Computed values

[r2SCAN+rVV10 on r2SCAN geometries] an extra Ir atom in amorphous Zr2Al2O7, charge 0, mean over cells' lowest sites (remark: not checked against measurements; a learned potential made the glass): solution energy referenced to bulk Ir = 4.06 eV, solution energy relative to an isolated Ir atom = -3.51 eV
[PBEsol on r2SCAN geometries] vanadium(III) nitride (VN) (P-6m2, no. 187), Ir incorporated on the N sublattice, rich limits from the elemental reference phases or the onset of spontaneous vacancy formation, neglecting secondary compound phases (remark: not checked against measurements; may not be converged with the cell's size): solution energy of Ir under V-rich conditions, relative to bulk Ir = 7.57 eV, solution energy of Ir under N-rich conditions, relative to bulk Ir = 10.32 eV
[r2SCAN] NiAl (Pm-3m), Cr on Ni's site (remark: not checked against measurements): defect formation energy of dissolved Cr, chemical potentials fixed by bulk Cr and bulk Ni = 1.56 eV
[r2SCAN+rVV10 on rescaled r2SCAN geometries] Ti5Si3 (P63/mcm), B trapped at a vacancy of Ti, the lowest of the inequivalent Ti sites, B next to 1 Si and 8 Ti, one Si atom moved from its own site to a site of Ti, including the vacancy's formation, B taken from B2H6 with release of H2, removed Ti referred to the pure element (remark: not checked against measurements; a site further from the vacancy may bind it more): solution energy without ZPE correction = 2.91 eV, heat of solution with the ZPE correction calculated in r2SCAN = 2.54 eV
[RPBE on r2SCAN geometries] tungsten monocarbide (WC) (P-6m2, no. 187), Be interstitial defect (remark: not checked against measurements): solution energy of Be relative to bulk Be = 0.76 eV
[r2SCAN on r2SCAN+rVV10 geometries] a-Al2O3, one triplet O2 molecule, lowest-energy site in one cell, centered 1.65 Å from the nearest atom of the pristine glass, shortest contact O–Al 2.55 Å (remark: not checked against measurements; a learned potential made the glass; bonds of the glass change; the search can miss sites where the gas takes an electron or reacts): dissolution energy (referenced to the free gas, negative if favorable) = 0.70 eV
[r2SCAN] dinickel silicide (Ni2Si) (Pnma, no. 62), Al incorporated on the Ni sublattice, energetically preferred site among the inequivalent ones (remark: not checked against measurements): defect formation energy of dissolved Al, chemical potentials fixed by bulk Al and bulk Ni = 0.75 eV
[r2SCAN] Ta2N (P-31m), Fe on Ta's site (remark: not checked against measurements): defect formation energy of dissolved Fe, chemical potentials fixed by bulk Fe and bulk Ta = 1.98 eV
[PBEsol on r2SCAN geometries] niobium diboride (NbB2) (P6/mmm, no. 191), Ir interstitial defect (remark: not checked against measurements; it pushes an atom of B off its site): solution energy of Ir relative to bulk Ir = 6.69 eV
[rev-vdW-DF2 on r2SCAN+rVV10 geometries] a-WO3, one N2 molecule, lowest-energy site in one cell, centered 2.48 Å from the nearest atom of the pristine glass, shortest contact N–W 2.66 Å (remark: not checked against measurements; a learned potential made the glass; bonds of the glass change; its cells are open ones, with large voids; counted from a lower form of the glass): dissolution energy (referenced to the free gas, negative if favorable) = -0.22 eV
[r2SCAN] NiSi2 (Fm-3m), Hf on Ni's site, rich limits set by the pure elements or spontaneous vacancies, ignoring other compounds (remark: not checked against measurements): solution energy of Hf under Ni-rich conditions, relative to bulk Hf = 2.77 eV, solution energy of Hf under Si-rich conditions, relative to bulk Hf = 2.43 eV
[PBEsol on r2SCAN geometries] columbium carbide (NbC) (Fm-3m, no. 225), Os interstitial defect (remark: not checked against measurements; the ideal crystal is unstable in this method): solution energy of Os relative to bulk Os = 9.12 eV
[optB86b-vdW on r2SCAN geometries] Ni3Si (Pm-3m), Pd on Si's site, rich limits set by the pure elements or spontaneous vacancies, ignoring other compounds (remark: not checked against measurements): solution energy of Pd under Ni-rich conditions, relative to bulk Pd = 1.05 eV, solution energy of Pd under Si-rich conditions, relative to bulk Pd = 2.85 eV
[RPBE on rescaled r2SCAN geometries] Ta (P42/mnm), S trapped at a vacancy, the lowest of the inequivalent Ta sites, S next to 8 Ta, including the vacancy's formation, S taken from S2 gas (remark: not checked against measurements): solution energy without ZPE correction = -0.76 eV, heat of solution with the ZPE correction calculated in r2SCAN = -0.74 eV
[r2SCAN] interstitial Re in amorphous Pd80Si20, seeded in the largest open-volume sites and relaxed, site-averaged (remark: not checked against measurements; a learned potential made the glass): solution energy referenced to bulk Re = 2.19 eV, E_sol(TS) of the lowest-barrier hop, ref. bulk Re = 3.16 eV
[PBEsol on r2SCAN geometries] an extra W atom in fluorosilicate glass (SiOF) with 7% F, charge +1, Fermi level at mid-gap, mean over cells' lowest sites (remark: not checked against measurements; the glass is a bond-switching model): solution energy referenced to bulk W = 6.62 eV, solution energy relative to an isolated W atom = -2.53 eV